When the vacancy-nitrogen pair (Va_C–N_C) in 4H-SiC in #186 (4H polytype, charge 0, spin 1/2, on the hexagonal site of C and the quasi-cubic site of C, about Cs symmetry, nucleus: Si with 4 C at 1.88 to 1.91 Å, 3.11 Å from the atom with the most spin, mean of 2 alike) is calculated with HSE06 (remark: the isotropic part lacks core polarization), the A_iso(²⁹Si) is -10.1 MHz and the ²⁹Si anisotropic HFCC A_aniso (A∥ = A_iso + 2A_aniso) is -0.93 MHz.

We ran PBEsol on HSE06 geometries on Ta on Si's site in diamond cubic Si in Fd-3m (charge 0, spin 1/2, about D2d symmetry, nucleus: Si with 4 Si at 2.36 Å, 6.66 Å from the atom with the most spin, mean of 8 alike) (remark: the isotropic part lacks core polarization) and found that its A_iso(²⁹Si) is -3.58 MHz and its ²⁹Si anisotropic HFCC A_aniso (A∥ = A_iso + 2A_aniso) is -0.05 MHz.

We ran PBEsol on HSE06 geometries on the oxygen-magnesium pair (O_N–Mg_Si) in β-Si3N4 (charge 0, spin 1/2, on the N site with 3 Si at a mean 1.74 Å, about C1 symmetry, nucleus: Si with 4 N at 1.72 to 1.74 Å, 1.74 Å from the atom with the most spin, the higher in isotropic coupling's size of 2 such) (remark: the isotropic part lacks core polarization) and found that its A_iso(²⁹Si) is 20.0 MHz and its ²⁹Si anisotropic HFCC A_aniso (A∥ = A_iso + 2A_aniso) is 0.33 MHz.

We ran DD-PBE0 on HSE06 geometries on As on Si's site next to C on O's site in α-quartz SiO2 in P3221 (charge 0, spin 1/2, about C1 symmetry, nucleus: Si with 4 O at 1.60 to 1.64 Å, 2.81 Å from the atom with the most spin) (remark: the isotropic part lacks core polarization) and found that its A_iso(²⁹Si) is -43.0 MHz and its ²⁹Si anisotropic HFCC A_aniso (A∥ = A_iso + 2A_aniso) is -3.43 MHz.